Computed values

Task: estimate the DFT-HSE06 result for hexagonal La₂O₂S (temperature: 300).
Answer: BTE-predicted c-direction phonon thermal conductivity κ_ph at 300 K in HSE06 7.94 W/(m·K)
In the lab, it shows a thermal conductivity of 0.05 W/(cm K) (hexagonal, single crystal).

Task: estimate the Boltzmann equation in r2SCAN+D4 result for Ge₈SSe₇ (P-1).
Answer: direction-averaged lattice contribution to the thermal conductivity at 300 K from Boltzmann transport theory at the r2SCAN level 3.90 W/(m·K), average frequency-normalised phonon broadening at 300 K from r2SCAN including dispersion interactions 0.9 %, worst-direction phonon thermal conductivity k_ph at 300 K (Boltzmann transport, r2SCAN) 1.52 W/(m·K) and ratio of the largest to the smallest principal lattice thermal conductivity at 300 K in r2SCAN with van der Waals interactions 4.6